Task: estimate the HSE result for orthorhombic strontium hexafluorozirconate (SrZrF6) (Cmme, orthorhombic).
Answer: calculated lowest direct bandgap 8.735 eV

Task: estimate the r²SCAN result for CsRb2KS2 (P-4m2) (+3.6% uniaxial strain along [100]).
Answer: cell volume per atom 39.9 Å3/atom

Q: What does DD-RSH-CAM give for ZnCdS2 (Pmc21)?
A: The calculated energy band gap is 3.25 eV.

Q: What does GGA-PBEsol give for orthorhombic ordered Na2Se0.5S0.5 (Pmmn, orthorhombic) ((2+2) SL)?
A: The orientationally averaged effective hole mass (harmonic average) is 1.468 m₀, the polycrystalline shear modulus in the Voigt-Reuss-Hill approximation is 16.79 GPa, the Hill Young's modulus EH is 41.94 GPa, the Hill-averaged Poisson ratio is 0.249, the longitudinal wave velocity of the polycrystalline aggregate is 4.657 km s⁻¹ and the isotropic aggregate VS is 2.692 km s⁻¹.